Within PET-OMAD-S (machine-learned potential), CsRbV2N4 (space group F-43m) (remark: without LO-TO splitting) is found to have a highest-frequency Γ mode without LO–TO splitting of 1059 1/cm.

MgPtPdSn (space group F-43m) was studied in HSEsol (remark: without LO-TO splitting), where its highest-frequency Γ mode without LO–TO splitting equals 258 1/cm.

Within CHGNet 0.3.0 (machine-learned potential), Cu2In (space group C2/c) ((010) plane strained biaxially by +2.4%) (remark: without LO-TO splitting) is found to have a highest-frequency Γ mode without LO–TO splitting of 156 1/cm.

BaCo2Si2 (space group I4/mmm) was studied in SevenNet-l3i5 (machine-learned potential) (remark: without LO-TO splitting), where its highest-frequency Γ mode without LO–TO splitting equals 359 1/cm.

NbPt (space group Amm2) (-0.5% uniaxial strain along [001]) was studied in r²SCAN (remark: without LO-TO splitting), where its highest-frequency Γ mode without LO–TO splitting equals 215 1/cm.

Within HSE, Ba2RhPd (space group R3m) (+2.25% [1-100] uniaxial strain) (remark: without LO-TO splitting) is found to have a highest-frequency Γ mode without LO–TO splitting of 204 1/cm.

Sr2ZrTiO6 (space group C2/m) was studied in r²SCAN+D3(BJ)-ATM (remark: without LO-TO splitting), where its highest-frequency Γ mode without LO–TO splitting equals 824 1/cm.

Within r²SCAN, RbBrF2 (space group P63/mmc) (remark: without LO-TO splitting) is found to have a highest-frequency Γ mode without LO–TO splitting of 503 1/cm.

Within r²SCAN+D3(BJ), HfPt4Se9Te (space group P3m1) (+2.4% biaxial strain in the (0001) plane, other dimensions held) (remark: without LO-TO splitting) is found to have a highest-frequency Γ mode without LO–TO splitting of 227 1/cm.

Within r²SCAN+D3(BJ), Bi2OS2 (space group P4/nmm) (under biaxial strain of +3% in the (001) plane, other dimensions fixed) (remark: without LO-TO splitting) is found to have a highest-frequency Γ mode without LO–TO splitting of 458 1/cm.

Sr2CaPbTe4 (space group P2/m) was studied in PET-OMat-S (machine-learned potential) (remark: without LO-TO splitting), where its highest-frequency Γ mode without LO–TO splitting equals 166 1/cm.

Mg2CdZnSe4 (space group P-4m2) was studied in r²SCAN (remark: without LO-TO splitting), where its highest-frequency Γ mode without LO–TO splitting equals 333 1/cm.